Computed values

Task: estimate the r²SCAN result for the (110) surface of MnCo2Ga3 (space group P4/mmm) (3.9 Å film).
Answer: density of electronic states g(E) within roughly 0.2 eV on either side of the Fermi level 0.529 states/eV per atom, spin polarisation near the Fermi level -44.11 % and max. atomic spin moment ms 4.089 Bohr magnetons

Task: estimate the GGA-PBEsol result for a thin (110)-oriented layer of HgTl (about 11 Å thick, with lithium in place of the outermost mercury) (remark: doubtful).
Answer: density of electronic states g(E) within roughly 0.2 eV on either side of the Fermi level 0.415 states/eV per atom

Q: What does HSE12s give for the (11-20) LaYGeSe surface (space group R3m, No. 160) (thickness t = 6.3 Å)?
A: The density of electronic states g(E) within roughly 0.2 eV on either side of the Fermi level is 0.710 states/eV per atom.

Task: estimate the r²SCAN result for the (11-20) AuAg surface (space group P-6m2, No. 187) (thickness t = 4.3 Å).
Answer: density of electronic states g(E) within roughly 0.2 eV on either side of the Fermi level 0.244 states/eV per atom

Q: What does GGA-PBEsol give for a thin (110)-oriented layer of SrLaAgIn (film thickness ~8 Å)?
A: The density of electronic states g(E) within roughly 0.2 eV on either side of the Fermi level is 0.842 states/eV per atom.

Task: estimate the HSE result for the (001) MoAl2 surface (space group Cmcm, No. 63) (thickness t = 7.3 Å).
Answer: density of electronic states g(E) within roughly 0.2 eV on either side of the Fermi level 0.489 states/eV per atom

Q: What does BEEF-vdW give for the (100) BaNiSnGe2 surface (space group I4mm, No. 107) (thickness t = 9.1 Å) (remark: doubtful)?
A: The density of electronic states g(E) within roughly 0.2 eV on either side of the Fermi level is 0.441 states/eV per atom.

Q: What does HSE give for the (11-20) surface of Ti4CuAl3 (space group R3m) (4.3 Å film) (remark: doubtful: the k-mesh, or the interpolation on it, may be too coarse)?
A: The density of electronic states g(E) within roughly 0.2 eV on either side of the Fermi level is 0.576 states/eV per atom.

Task: estimate the HSE result for the (100) Au4GaSnSb2 surface (space group I4/mmm, No. 139) (thickness t = 8.4 Å).
Answer: density of electronic states g(E) within roughly 0.2 eV on either side of the Fermi level 0.416 states/eV per atom

Q: What does vdW-DF-C09 give for the (0001) Pt7Au2 surface (space group P-31m, No. 162) (thickness t = 13.7 Å)?
A: The density of electronic states g(E) within roughly 0.2 eV on either side of the Fermi level is 1.500 states/eV per atom.

Task: estimate the HISS result for PtPdZn4 (space group C2/m, No. 12).
Answer: density of electronic states g(E) within roughly 0.2 eV on either side of the Fermi level 0.216 states/eV per atom

Q: What does GGA-PBEsol give for the (110) InAu2Sb surface (space group P4/mmm, No. 123) (thickness t = 8.4 Å) (remark: doubtful)?
A: The density of electronic states g(E) within roughly 0.2 eV on either side of the Fermi level is 0.358 states/eV per atom.

Task: estimate the WC result for the (110) Pd5Au4Bi surface (space group P4/mmm, No. 123) (thickness t = 7.1 Å).
Answer: density of electronic states g(E) within roughly 0.2 eV on either side of the Fermi level 0.609 states/eV per atom

Task: estimate the GGA-PBEsol result for the (11-20) surface of FeCoNi2 (space group P-3m1) (7.4 Å film).
Answer: density of electronic states g(E) within roughly 0.2 eV on either side of the Fermi level 1.192 states/eV per atom, spin polarisation near the Fermi level -74.93 % and max. atomic spin moment ms 2.921 Bohr magnetons

Q: What does r²SCAN+rVV10 give for a free-standing 2D crystal of Co3NiO8 (space group R-3m, No. 166) (thickness of 2 layers)?
A: The density of electronic states g(E) within roughly 0.2 eV on either side of the Fermi level is 0.500 states/eV per atom, the spin polarisation near the Fermi level is -98.57 % and the max. atomic spin moment ms is 0.741 Bohr magnetons.

Q: What does r²SCAN+rVV10 give for the (111) Mg6Si2N surface (space group Fm-3m, No. 225) (thickness t = 4.9 Å) (remark: doubtful)?
A: The density of electronic states g(E) within roughly 0.2 eV on either side of the Fermi level is 0.390 states/eV per atom.